Formula	Symmetry	Functional	Result
Ba2Sb2O7	Imma	DFT (r2SCAN)	mean on-site force constant Φii of Ba 124 N/m; mean on-site force constant Φii of Sb 504 N/m; mean on-site force constant Φii of O 189 N/m
Hf2ZrS6	C2/m	r2SCAN+rVV10	mean on-site force constant Φii of Hf 186 N/m; mean on-site force constant Φii of Zr 177 N/m; mean on-site force constant Φii of S 135 N/m
indium gallium aluminum antimonide (InGaAlSb3)	Imm2	r2SCAN+rVV10	mean on-site force constant Φii of In 124 N/m; mean on-site force constant Φii of Ga 118 N/m; mean on-site force constant Φii of Al 128 N/m; mean on-site force constant Φii of Sb 143 N/m
K2MnP2S6	P2_1/c	r2SCAN+rVV10	mean on-site force constant Φii of K 22 N/m; mean on-site force constant Φii of Mn 69 N/m; mean on-site force constant Φii of P 392 N/m; mean on-site force constant Φii of S 144 N/m